DFT results

Task: estimate the r2SCAN+U result for SrMn₂CrF₈ (strontium manganese chromium fluoride) [Cmmm, orthorhombic] (remark: without LO-TO splitting).
Answer: highest zone-center phonon frequency 468 cm-1

Q: What does r2SCAN+U give for Mg₁₄ZnCrO₁₆ (magnesium zinc chromium oxide) [Pmmm, orthorhombic] (remark: without LO-TO splitting)?
A: The highest zone-center phonon frequency is 635 cm-1.

Task: estimate the r2SCAN+rVV10 result for ScSe₂ (scandium selenide) [P-1, triclinic] (remark: without LO-TO splitting).
Answer: highest zone-center phonon frequency 305 cm-1

Q: What does r2SCAN meta-GGA give for Sc2Ni2Sn [P4/mbm] (remark: without LO-TO splitting)?
A: The highest zone-center phonon frequency is 238 cm-1.

Q: What does r2SCAN+rVV10 give for CuInSiTe₄ [I-4, tetragonal] (remark: without LO-TO splitting)?
A: The highest zone-center phonon frequency is 352 cm-1.

Task: estimate the r2SCAN meta-GGA result for AuCrSe₂ (gold chromium selenide) [R-3m, rhombohedral] (remark: without LO-TO splitting).
Answer: highest zone-center phonon frequency 309 cm-1

Q: What does r2SCAN meta-GGA give for ScFeSi (scandium iron silicide) [Pnma, orthorhombic] (remark: without LO-TO splitting)?
A: The highest zone-center phonon frequency is 384 cm-1.

Q: What does r2SCAN meta-GGA give for AgCuGaF₆ (silver copper gallium fluoride) [C2/c, monoclinic] (remark: without LO-TO splitting)?
A: The highest zone-center phonon frequency is 541 cm-1.

Task: estimate the r2SCAN meta-GGA result for perovskite CaZrS₃ [Pnma, orthorhombic] (remark: without LO-TO splitting).
Answer: highest zone-center phonon frequency 405 cm-1

Task: estimate the r2SCAN meta-GGA result for Zn₃SnF₈ (zinc tin fluoride) [Cm, monoclinic] (remark: has imaginary modes; without LO-TO splitting).
Answer: highest zone-center phonon frequency 566 cm-1

Q: What does r2SCAN meta-GGA give for ZrCo₆Ge₆ (zirconium cobalt germanide) [P6/mmm, hexagonal] (remark: has imaginary modes; without LO-TO splitting)?
A: The highest zone-center phonon frequency is 361 cm-1.

Q: What does r2SCAN+rVV10 give for hexagonal BaBr₂ [P-62m, hexagonal] (remark: without LO-TO splitting)?
A: The highest zone-center phonon frequency is 145 cm-1.